Calculated properties

compound & case & method & remark & isotropic hyperfine parameter a for ²⁷Al [MHz] & axial part b of the aluminum-27 hyperfine interaction (A∥ = A_iso + 2b) [MHz] \\
\hline
AlN & pair made of a substitutional yttrium impurity at the aluminum site and a substitutional beryllium impurity at the aluminum site, charge 0, spin 1/2, about C1 symmetry, nucleus: Al with 4 N at 1.84 to 1.94 Å, 1.94 Å from the atom with the most spin & PBEsol on HSE06 geometries & the isotropic part lacks core polarization & -14.0 & 0.67 \\